GGA-PBEsol run on Cl segregated at the Σ9 (114)[1-10] symmetric tilt grain boundary in bcc Mo, one impurity atom per 0.84 nm² (remark: only its sign in r2SCAN was checked against measurements) finished: Rice-Wang change in cleavage work per impurity atom (negative when embrittling), impurity at its minimum-energy site on either cleaved surface = -3.58 eV
RPBE run on Si at the Σ13 (320) symmetric tilt grain boundary about [001] in fcc Cu, one impurity atom per 0.69 nm² (remark: only its sign in r2SCAN was checked against measurements) finished: Rice-Wang change in cleavage work per impurity atom (negative when embrittling), impurity at its minimum-energy site on either cleaved surface = 0.02 eV
r²SCAN run on O at the hcp Ru (21-31) twin grain boundary, one impurity atom per 0.93 nm² (remark: only its sign was checked against measurements; the host has moments that may be an artifact) finished: Δ(2γ_int) per solute atom in the Rice-Wang model, solute in the as-cleaved position (negative = embrittling) = -2.27 eV, ΔW_sep per unit area, no solute redistribution after cleavage = -0.39 J m⁻²
r²SCAN run on silicon atom replacing aluminum at the Σ3 [1-10](112) symmetric tilt grain boundary in RuAl of CsCl type, one impurity atom per 0.87 nm² (remark: not checked against measurements; the host has moments that may be an artifact) finished: Rice-Wang change in cleavage work per impurity atom (negative when embrittling), impurity at its minimum-energy site on either cleaved surface = -0.19 eV, W_sep(segregated) − W_sep(clean), solute at the lowest-energy site on either fracture surface = -0.03 J m⁻², E(solute at its most stable site on either fracture surface) − E(solute substituted in bulk RuAl) = -0.10 eV
RPBE run on S_Al substitution at the CSL Σ3 (112)[1-10] symmetric tilt boundary in Al3Sc with the L1_2 structure, one impurity atom per 1.64 nm² (remark: not checked against measurements; the cut leaves faces that lie above the crystal's plain ones) finished: Rice-Wang change in cleavage work per impurity atom (negative when embrittling), impurity at its minimum-energy site on either cleaved surface = -1.54 eV
RPBE run on Mn at the Σ5 (001) twist grain boundary in fcc Ir, one solute atom per 0.74 nm² (remark: only its sign in r2SCAN was checked against measurements) finished: Rice-Wang change in cleavage work per impurity atom (negative when embrittling), impurity at its minimum-energy site on either cleaved surface = 0.03 eV